| compound | system | functional | remark | segregation energy from a substitutional site in bulk Ru (negative if bound) [eV] |
|---|---|---|---|---|
| Ag at the (21-31) twin boundary in hcp Ru | substituting for Ru 1.6 Å from the boundary plane, one solute atom per 0.93 nm² | r2SCAN | this method missed its lab check | -0.79 |